Calculated properties

We ran DFT-HSE06 on Hf-site Ca adjacent to O-site F (Ca_{Hf}–F_{O}) in monoclinic hafnium(IV) oxide [#14] (charge-state-specific ground-state geometry) (remark: not checked against measurements) and found that its formation energy change ΔE_form at the VBM for defect charge -1 and a -1.5% hydrostatic change in cell volume is 156 meV, its formation energy change ΔE_form at the VBM for defect charge -1 and a +1.5% hydrostatic change in cell volume is -146 meV, its change in defect formation energy at -2% biaxial strain in the (001) plane for charge state -1, with the Fermi level at the VBM is 316 meV, its change in defect formation energy at +2% biaxial strain in the (001) plane for charge state -1, with the Fermi level at the VBM is -292 meV, its change in defect formation energy at -1% strain under uniaxial stress along [100], charge state -1, Fermi level at the VBM is 89 meV and its change in defect formation energy at +1% strain under uniaxial stress along [100], charge state -1, Fermi level at the VBM is -93 meV.
We ran DFT-HSE06 on Si-site vanadium in 4H-carborundum (charge-state-specific ground-state geometry) (remark: not checked against measurements) and found that its formation energy change ΔE_form at the VBM for defect charge -1 and a -1.5% hydrostatic change in cell volume is 137 meV, its formation energy change ΔE_form at the VBM for defect charge -1 and a +1.5% hydrostatic change in cell volume is -135 meV, its change in defect formation energy at -2% biaxial strain in the (001) plane for charge state -1, with the Fermi level at the VBM is 284 meV, its change in defect formation energy at +2% biaxial strain in the (001) plane for charge state -1, with the Fermi level at the VBM is -479 meV, its E_form(ε = -1%) − E_form(ε = 0), uniaxial σ ∥ [100], q = -1, EF = EV, lowest-energy orientation is 4 meV and its E_form(ε = +1%) − E_form(ε = 0), uniaxial σ ∥ [100], q = -1, EF = EV, lowest-energy orientation is -114 meV.